Simulation summary

With HSE06, we obtain for the point defect Co(La) in hexagonal lanthanum(III) oxide [P-3m1] (charge +3, spin 5/2, about Cs symmetry, nucleus: La with 7 O at 2.35 to 2.69 Å, 3.97 Å from the atom with the most spin, mean of 2 alike) (remark: hardly checked against measurements for such a metal; a lower, rearranged state exists; the isotropic part lacks core polarization) a principal ¹³⁹La hyperfine value (smallest in size) of 2.13 MHz, a principal ¹³⁹La hyperfine value (middle in size) of 2.35 MHz and a principal ¹³⁹La hyperfine value (largest in size) of 5.01 MHz.